Simulation summary

Ru₂NbZr in No. 123, point defect Hf_Zr, 1 in every 8 substituted / PET-OMat-S (machine-learned potential) / substitution energy -0.27 eV
Ag₂Ni₃Co₅ in No. 156, point defect Rh_Co (site 5 of 5), 20% Rh-doped / HSE06 hybrid DFT (remark: doubtful: the cells may be in different spin or electronic states, so their differences needn't come from the stated change) / density of states within about 0.4 eV of the Fermi level 0.363 states/eV per atom / spin polarisation near the Fermi level -32.45 % / net spin moment of the cell 11.61 μB / largest spin moment on one atom 2.257 μB
In₃Se₂S₂ in No. 12, (110) facet, 3.7 Å slab / DFT-LDA / work function 5.28 eV
Hf3TaN4 in Pmm2, Ti substituting for Hf (site 2 of 3), 1 in 12 / DFT (PBEsol) / substitution energy 0.13 eV
Hf2InTe4 in P2/m, neutral Te vacancy (5-fold site), 28-atom cell / HSE06 hybrid DFT / density of states within about 0.4 eV of the Fermi level 0.335 states/eV per atom
ZnSc₃N in No. 74 / optB88-vdW / calculated gap between filled and empty levels 0.000 eV
CrLaAs₂ in No. 166, (11-20) facet, 4.0 Å slab / WC / magnetic moment 0.75 μB/atom
ordered MoS₁.₅Te₀.₂₅Se₀.₂₅ in No. 1 / HSE06+D3 / calculated band gap 1.44 eV
Ru₂Sc₃Mg in No. 123, (110) facet, 6.8 Å slab / optPBE-vdW / density of states within about 0.2 eV of the Fermi level 0.958 states/eV per atom
PtTiGe₂ in No. 26 / PET-OMat-S (machine-learned potential) (remark: without LO-TO splitting) / highest zone-center phonon 287 cm-1
ordered Mg₀.₇₅Hg₀.₂₅Te₀.₂₅Se₀.₇₅ in No. 160 / PET-OMat-S (machine-learned potential) / shear modulus (Hill average) 14.39 GPa / Young's modulus (Hill average) 38.64 GPa / highest zone-centre vibration of the computed cell 276.0 cm⁻¹ / energy of mixing from Mg3HgTe4 and Mg3HgSe4 in the P-43m structure 10.56 meV/atom / Poisson's ratio (Hill average) 0.343 / longitudinal speed of sound in a polycrystal 3.660 km/s
Sb₂Se₂Te in No. 160, point defect Ni_Sb (next to 3 Se and 3 Te), 1 in every 14 substituted / rVV10 / substitution energy 0.96 eV